Simulation summary

Mo4IrRh3 [I4/mmm] by BLYP (remark: doubtful: it includes the strain energy of another functional's geometry) => energy of mixing from MoIr and MoRh in the P4/mmm structure -5.051 meV/atom